Calculated properties

Ba₃La₄Te₈ in C2/m
functional: r²SCAN+rVV10
Te 5s-band center vs. E_F (occupied states): -11.53 eV
per-atom electron population of the occupied Te(5p) states: 4.8
Te 5p-band center vs. E_F (occupied states): -3.23 eV

Sr₃Ca₄Au₄ in Immm
functional: r²SCAN
shear elastic modulus: 12.3 GPa
Young's modulus: 33.2 GPa
Poisson coefficient: 0.34
ρ_calc: 5.93 g/cm³
bulk modulus: 35.5 GPa
universal elastic anisotropy index: 0.52

Rb₂TlPuCl₆ in P2₁/c
functional: r²SCAN+rVV10
μ_0M_s: 0.18 T

Cs₄K₂Cd₂O in C2/m
functional: r²SCAN
formation energy per atom: -0.35 eV per atom

Y₂CuIn in Fm-3m
functional: r²SCAN
formation energy per atom: -0.39 eV per atom

Pb2SnAs2S6 in P-3
functional: r²SCAN+rVV10
conduction-band effective mass: 0.75 mₑ

Hf₄FeN₂ in Cmcm
functional: r²SCAN
maximum spin moment within an atomic sphere: 1.31 Bohr magnetons

TiPt12Zn3 in P4/mmm
functional: r²SCAN
reflection dip wavelength λ_dip: 400 nm
reflectivity at the dip wavelength: 57 %